Computed values

InGaAsSb (space group R3m, no. 160), (11-20)-oriented surface, film 8.8 angstroms in thickness by PBE => calculated minimum direct band gap 0.713 eV
InAs (indium monoarsenide), (110)-oriented slab, thickness of about 13 Å, with substitution of the outermost As by Sb by r²SCAN+D3(BJ)-ATM => calculated minimum direct band gap 0.548 eV
GaInSe₂ (space group P-3m1, no. 164), ultrathin sheet, 3-layer slab by PBE0@PBE => calculated minimum direct band gap 2.098 eV
zinc blende SiGe (space group F-43m, no. 216), (110)-oriented surface, 11.9 Å thick hydrogen-passivated film by PBE => calculated minimum direct band gap 1.021 eV